Simulation summary

At the r²SCAN+rVV10 level, a dangling bond on an In atom bonded to two As and one O, close to the interface of In-terminated InAs(001) with HfO2 (0.3 Å into the InAs from interface 1, the upper cation-terminated (001) face of InAs against HfO2, total charge 0, reaction: In• + H2 → In-H + H) (remark: one path at one site in one model; the released atom ends up bonded, not free; an end point may not be fully relaxed; not checked against measurements) shows an E_a,fwd of 1.28 eV.